Simulation summary

1. Zn₃CdGe₂O₈ (R-3m), at the lattice parameters of CdZn₃Sn₂O₈: HSE06 hybrid DFT calculated band gap 2.3 eV
2. VRuCuAu (Pmmm): PBEsol+SOC electronic DOS in a window of about ±0.2 eV centered on the Fermi energy 0.652 states/eV per atom, maximum site-projected spin moment 1.043 μB, magnitude of the largest atomic orbital magnetic moment 0.014 μB
3. Mo₄W₂TaHf (P4/mmm): optPBE-vdW (remark: doubtful: it includes the strain energy of another functional's geometry) E_form -0.1 eV/atom
4. TlGa3Al2As6 (P3m1): DFT (PBEsol) bulk modulus B0 64 GPa
5. AuNiTe (F-43m): DFT (PBEsol) bulk modulus B0 120 GPa
6. Ga₃InP₂Sb₂ (C2): SG4 E_form -0.2 eV/atom
7. InAgSb (P4/nmm): DFT (PBEsol) lowest zone-centre optic mode frequency (negative when imaginary) 54.71 cm⁻¹
8. 2H-niobium diselenide, [1-100]–[0001] shear strain: +3%: rVV10 (remark: without LO-TO splitting) top zone-centre optical mode 281 cm⁻¹